Computed values

## CuAl2 in I4/mcm, no. 140, V in solid solution, chemical-potential range limited by precipitation of the pure elements or by vacancies forming spontaneously, without other compounds as competing phases
PBEsol on r²SCAN geometries results
remark: the same calculation in r2SCAN missed its lab check; this route is in doubt
activation energy for Al-vacancy-mediated diffusion at equilibrium under Cu-rich conditions, referenced to the most stable site: 1.93 eV
activation energy for Al-vacancy-mediated diffusion at equilibrium under Al-rich conditions, referenced to the most stable site: 2.27 eV